First-principles data

Within GFN1-xTB (tight binding), Zr$_{2}$SSe$_{3}$ (space group P3m1) (remark: doubtful: it relaxed to a cell whose proportions differ from the given one's by over 8%) is found to have a bulk elastic modulus of 42 GPa.